First-principles data

## (2×1) Si(100) with H on every dimer atom, one each, etch step (*Si)2(*SiH)SiH + NH3(g) → (*Si)(*SiH)SiH(NH2) + *SiH (NH3 breaking the Si-Si back bond), simulation cell with a 1.18 nm² cross-section parallel to the surface
rev-vdW-DF2//r2SCAN+rVV10 results
remark: not checked against measurements
adsorption energy E_ads prior to reaction, with negative values for exothermic adsorption: -0.23 eV
E(product) − E(separated reactants): 0.31 eV

## α-cristobalite SiO2(101) with 4.9 single silanols per nm², reaction O-HfCl3* + H2 → O-HfHCl2* + HCl (co-reactant's ligand exchange; following O-H* + HfCl4 → O-HfCl3* + HCl; the grafted Hf is bonded to one O and one OH of the surface), 1.63 nm² cell
HSE06-D3(BJ)//r2SCAN+rVV10 results
remark: not checked against measurements
E_ads of the unreacted molecule (negative = bound): -0.10 eV
energy of reaction between isolated reactants and isolated products: 1.86 eV
pre-desorption reaction energy, from separated reactants to adsorbed products: 1.45 eV
desorption energy of the gas-phase product: 0.41 eV